Simulation summary

Task: estimate the DFT-LDA result for a neutral F_i center in RbBiF6 [R-3, #148] (biaxially strained by +2% in the (0001) plane, cell of 24 atoms).
Answer: total magnetic moment per cell 1 Bohr magnetons and maximum atom-resolved spin moment 0.494 Bohr magnetons

Q: What does DFT (PBEsol) give for a Mn_Ga center (site 2 of 3) in InGa3N4 [P3m1, #156] (dopant: Mn, 16.7%) (remark: doubtful: the moment doesn't fit the electron count, so bands are partly filled on this k-mesh)?
A: The total magnetic moment per cell is 3.63 Bohr magnetons and the maximum atom-resolved spin moment is 3.273 Bohr magnetons.

Task: estimate the revTPSS result for a neutral V_P center in Al2SbP [P-4m2, #115] (cell size N_atoms = 32) (remark: doubtful).
Answer: total magnetic moment per cell 0.255 Bohr magnetons and maximum atom-resolved spin moment 0.010 Bohr magnetons

Task: estimate the DFT-LDA result for a Pb_Al center in GaAlO3 [R-3, #148] (1 of 8 replaced).
Answer: total magnetic moment per cell 0.926 Bohr magnetons and maximum atom-resolved spin moment 0.230 Bohr magnetons

Q: What does PW91 give for a neutral Ti-on-Ba antisite in tetragonal BaTiO3 [P4mm] (40-atom cell) (remark: doubtful: the moment doesn't fit the electron count, so bands are partly filled on this k-mesh)?
A: The total magnetic moment per cell is 1.093 Bohr magnetons and the maximum atom-resolved spin moment is 0.862 Bohr magnetons.

Task: estimate the rSCAN result for a neutral Al vacancy (site 1 of 5) in InAl5P6 [P3m1] (48-atom cell) (remark: doubtful: the moment doesn't fit the electron count, so bands are partly filled on this k-mesh).
Answer: total magnetic moment per cell 1.444 Bohr magnetons and maximum atom-resolved spin moment 0.190 Bohr magnetons

Q: What does PW91 give for a P_C center (site 3 of 5) in SnSi4C5 [P3m1, #156] (1 of 15 replaced) (remark: doubtful)?
A: The total magnetic moment per cell is 0.202 Bohr magnetons and the maximum atom-resolved spin moment is 0.025 Bohr magnetons.

Q: What does DFT (PBEsol) give for a Si_B center in MgB2SnO6 [R-3, #148] (dopant: Si, 25%) (remark: doubtful)?
A: The total magnetic moment per cell is 0.440 Bohr magnetons and the maximum atom-resolved spin moment is 0.157 Bohr magnetons.